Q: What does PBE0-D3(BJ) give for the gas-phase reaction LaEtCl2 → LaCl2 + Et?
A: The d(La-C) to the leaving ligand in the reactant is 2.411 Å, the total Wiberg-Mayer bond index to the leaving ligand is 0.85, the relaxed stretching force constant of the bond being broken is 138 N/m, the Bader fragment charge of the leaving ligand before dissociation is -0.52 e and the non-ZPE-corrected dissociation energy to fragments in their unrelaxed geometries is 304 kJ/mol.